Simulation summary

HSE06 gives rhombohedral SrBa2B6O12 in R-3c, no. 167 a calculated least direct gap of 6.66 eV and a calculated band gap with spin-orbit coupling of 6.49 eV.